Simulation summary

crystal  case  functional  remark  C_Q(¹⁷O) [MHz]  ηQ
low-density a-InGaZnO₄ (ρ = 5.24 g/cm³)  O atom (bonded to 1 In, 1 Ga and 1 Zn; 4.00 Å from the defect) at interstitial H (charge -1; as a hydroxyl; nearest metals Zn at 2.5 Å, In at 2.7 Å, Zn at 2.7 Å, Ga at 3.0 Å and Zn at 3.2 Å)  DFT-r2SCAN  such values missed their lab check; a learned potential made the glass; metals trap two of the electrons, and in HSE06 such forms are almost never as stable as charge +1; includes a lasting rearrangement of the glass  4.50  0.29